At the DFT-PBEsol level, Ni4SiGe3 (Pm) (+3% biaxial strain in the (100) plane, other dimensions held) shows a N(E) within ~0.2 eV of EF of 0.327 states/eV per atom and a mean biaxial stress (tension positive) of 8.676 GPa.

At the GFN1-xTB (tight binding) level, ZrSSe (No. 187) (remark: doubtful: it relaxed to a cell whose proportions differ from the given one's by over 8%) shows a N(E) within ~0.2 eV of EF of 0.276 states/eV per atom.

At the DFT-PBEsol level, NbPF (Cmmm) (-2.4% uniaxial strain along [010]) shows a N(E) within ~0.2 eV of EF of 0.476 states/eV per atom and an axial stress under uniaxial loading (tensile positive) of -8.730 GPa.

At the DFT-r2SCAN level, TiWS2Te2 (No. 187) (under 1 GPa) shows a N(E) within ~0.2 eV of EF of 0.704 states/eV per atom.

According to DFT-PBEsol, In2AlNSb2 (I-4m2) (-3% biaxial strain in the (001) plane, other dimensions held) has a N(E) within ~0.2 eV of EF of 0.337 states/eV per atom, a strain energy per atom of 21.04 meV/atom and a mean biaxial stress (tension positive) of -4.596 GPa.

At the LAK level, TiAl3-type TaPd3 shows a N(E) within ~0.2 eV of EF of 0.321 states/eV per atom and a mean carrier speed at the Fermi energy of 5.856 10⁵ m/s.

According to DFT (LDA), Ge2Pb3C3Sn2 (No. 160) has a N(E) within ~0.2 eV of EF of 0.240 states/eV per atom.

At the DFT-PBE level, LaSb (lanthanum antimonide) (No. 225) (lattice fixed to that of ErSb) shows a N(E) within ~0.2 eV of EF of 0.174 states/eV per atom and a mean carrier speed at the Fermi energy of 5.060 10⁵ m/s.

At the SCAN level, FeCoB2 (iron cobalt boride) (No. 26) (biaxially strained by -2.4% in the (001) plane) shows a N(E) within ~0.2 eV of EF of 0.326 states/eV per atom, a spin polarization near the Fermi level of -45.78 % and a largest atomic spin magnetic moment of 1.504 Bohr magnetons.

According to DFT-PBEsol, CdCrSe2 (R3m) has a N(E) within ~0.2 eV of EF of 0.524 states/eV per atom, a mean carrier speed at the Fermi energy of 2.958 10⁵ m/s, a spin polarization near the Fermi level of 100 % and a largest atomic spin magnetic moment of 3.580 Bohr magnetons.

According to DFT-PBE, ordered Zr0.5Ti0.5TaSi (No. 38) (under 6 GPa) has a N(E) within ~0.2 eV of EF of 0.818 states/eV per atom.

According to DFT-PBE, Sr2ZrRuO6 (strontium zirconium ruthenium oxide) (No. 12) has a N(E) within ~0.2 eV of EF of 0.259 states/eV per atom, a spin polarization near the Fermi level of -98.15 % and a largest atomic spin magnetic moment of 1.402 Bohr magnetons.